Simulation summary

r2SCAN on HSE06 geometries run on hexagonal lanthanum sesquioxide in P-3m1, Si–N complex (Si_La–N_O), charge -1, spin 1/2, on the O site with 4 La at a mean 2.39 Å, about C1 symmetry, nucleus: La with 7 O at 2.32 to 2.79 Å, 3.86 Å from the atom with the most spin (remark: this charge is never the stable one; the cell is far too small for this state; the isotropic part lacks core polarization) finished: A_iso(¹³⁹La) = 20.6 MHz, ¹³⁹La dipolar hyperfine term A_dip (A∥ = A_iso + 2A_dip) = -0.38 MHz